[PBE0+D3(BJ)] Na3Ag2Cl5 (sodium silver chloride) (Immm), (010) surface, t_film = 5.5 Å: ionization potential (IP) = 6.61 eV
[revPBE] Ga13C2 (gallium carbide), (0001) slab, around 12 Å in thickness: ionization potential (IP) = 3.46 eV